Cl<sub>2</sub> adsorbed on hydroxylated α-quartz SiO<sub>2</sub>(0001) with 9.7 geminal OH groups per nm², intact molecule, surface coverage 0.70 nm^-2
functional: r2SCAN+rVV10
minimum nonbonded Cl(ads)···O(surf) distance: 2.94 Å
maximum adsorption-induced Cl–Cl bond length change: 0.006 Å

Cl<sub>2</sub> on the TiN(111) surface passivated by 1 ML of oxygen in the next nitrogen lattice sites, a third of it O-H groups and the rest bare O, intact molecule, surface coverage 1.08 nm^-2
functional: r2SCAN+rVV10
remark: an idealized termination; at best metastable, as a reacted form is lower in r2SCAN+rVV10
minimum nonbonded Cl(ads)···O(surf) distance: 2.42 Å
maximum adsorption-induced Cl–Cl bond length change: 0.080 Å

HCl on hydroxylated α-Al<sub>2</sub>O<sub>3</sub>(0001) (5.1 terminal OH, 5.1 bridging OH per nm²), intact molecule, surface coverage 0.73 nm^-2
functional: r2SCAN+rVV10
remark: at best metastable, as a reacted form is lower in r2SCAN+rVV10
minimum nonbonded Cl(ads)···O(surf) distance: 2.92 Å
largest Cl-H bond length change upon adsorption: 0.006 Å